Computed values

Q: What does r2SCAN+rVV10 give for Pu3SeI7 (P3m1)?
A: The modulus of the Pu atomic spin moment with SO coupling is 4.64 μ_B and the net spin moment with SOC is 14.59 μB per formula unit.

Task: estimate the r²SCAN result for Al₂Ir₂FeTi₂Mg (P4̄m2).
Answer: modulus of the Fe atomic spin moment with SO coupling 2.22 μ_B

Q: What does r²SCAN give for IrNbP (Pnma)?
A: The modulus of the Nb atomic spin moment with SO coupling is 0.32 μ_B.

Q: What does r²SCAN give for Ta₂La₅O₁₂ (C2/m)?
A: The modulus of the Ta atomic spin moment with SO coupling is 0.16 μ_B.